PBEsol on HSE06 geometries run on diamond cubic Si (Fd-3m), monovacancy, charge +1, spin 1/2, about D2d symmetry, nucleus: Si with 4 Si at 2.35 to 2.39 Å, 3.9 Å from the atom with the most spin, mean of 8 alike (remark: the ground state is unsure; may not be the lowest state of this charge; not fully relaxed; not the lowest state that a search found; the isotropic part lacks core polarization) finished: isotropic part of the ²⁹Si hyperfine tensor = -7.11 MHz, anisotropic HF interaction constant b for ²⁹Si (defined by A∥ = a + 2b) = -1.92 MHz
r²SCAN on HSE06 geometries run on 4H-SiC, H interstitial defect paired with a vacancy on the Si sublattice, 4H polytype, charge 0, spin 3/2, on the hexagonal site of Si, about C3v symmetry, nucleus: Si with 4 C at 1.88 to 1.89 Å, 4.61 Å from the atom with the most spin, mean of 3 alike (remark: a state with opposed spins is lower; not HSE06's ground state; the isotropic part lacks core polarization) finished: isotropic part of the ²⁹Si hyperfine tensor = -2.09 MHz, anisotropic HF interaction constant b for ²⁹Si (defined by A∥ = a + 2b) = -0.49 MHz